Calculated properties

crystal	theory	cohesive energy [eV/atom]	expt.
B4 magnesium sulfide	AFQMC	4.000	MgS (Fm-3m): cohesive energy 185 kcal/mol, or 4.01 eV per atom (six-coordinate structure)